Computed values

1. bare Mo(110) surface, reaction TaCl5 → TaCl4* + Cl* at a full inhibitor layer of aniline (bound by aniline → C6H6N* + ½ H2; 2.6 per nm²), less one molecule per cell,, 1.54 nm² of surface per supercell: r2SCAN+rVV10 reacting Ta-Cl distance at the transition state 3.76 Å, reacting Ta-Mo distance at the transition state 3.46 Å, reacting Cl-Mo distance at the transition state 2.52 Å